formula & symmetry & method & MLIP-relaxed volume (no DFT relaxation) [Å³ per atom] & formation energy from a machine-learning potential on its own relaxed structure without DFT relaxation [eV/atom] & energy relative to competing phases from a machine-learning potential, on a geometry optimized with the potential but not with DFT [meV/atom] \\
\hline
AuAgTa$_8$ & P4/mmm & a learned potential, on a structure that the potential relaxed and DFT didn't & 17.73 & 0.070 & 120 \\
In$_2$Rh$_2$NiHf & Cmmm & a learned potential, on a structure that the potential relaxed and DFT didn't & 16.12 & -0.567 & 96 \\
InHfPt$_2$ & Fm$\bar{3}$m & a learned potential, on a structure that the potential relaxed and DFT didn't & 17.46 & -0.872 & 36 \\